Calculations on CdCu₂SiTe₂Se₂ in Fmm2, #42 with r²SCAN+rVV10 and r²SCAN yield a piezoelectric stress coefficient e33 maximized over crystal orientation of 0.12 C m⁻², a maximum longitudinal piezoelectric strain constant of 2.2 pC/N, a maximum shear piezoelectric coefficient d of 4.4 pC/N, a magnitude of the hydrostatic piezoelectric coefficient dh of 0.2 pC/N, a maximum longitudinal piezoelectric voltage coefficient of 21.1 mV m/N and a highest electromechanical coupling constant K² (thickness mode) of 0.1 %. Calculations on ZnMnIn4S8 in Cm with r²SCAN+rVV10 and PBEsol+U yield a piezoelectric stress coefficient e33 maximized over crystal orientation of 0.44 C m⁻², a maximum longitudinal piezoelectric strain constant of 7.9 pC/N, a maximum shear piezoelectric coefficient d of 7.5 pC/N, a magnitude of the hydrostatic piezoelectric coefficient dh of 7.0 pC/N, a maximum longitudinal piezoelectric voltage coefficient of 95.4 mV m/N and a highest electromechanical coupling constant K² (thickness mode) of 4.1 %. Calculations on Ca2AlRhO5 in Cmc21 with r2SCAN yield a piezoelectric stress coefficient e33 maximized over crystal orientation of 1.71 C m⁻², a maximum longitudinal piezoelectric strain constant of 17.8 pC/N, a maximum shear piezoelectric coefficient d of 17.4 pC/N, a magnitude of the hydrostatic piezoelectric coefficient dh of 12.3 pC/N, a maximum longitudinal piezoelectric voltage coefficient of 126 mV m/N and a highest electromechanical coupling constant K² (thickness mode) of 17.5 %. Calculations on AlIn₄AgTe₈ in P4̄2m, #111 with r²SCAN+rVV10 and r²SCAN yield a piezoelectric stress coefficient e33 maximized over crystal orientation of 0.19 C m⁻², a maximum longitudinal piezoelectric strain constant of 4.8 pC/N, a maximum shear piezoelectric coefficient d of 8.9 pC/N, a magnitude of the hydrostatic piezoelectric coefficient dh of 0.0 pC/N, a maximum longitudinal piezoelectric voltage coefficient of 44.5 mV m/N and a highest electromechanical coupling constant K² (thickness mode) of 0.6 %.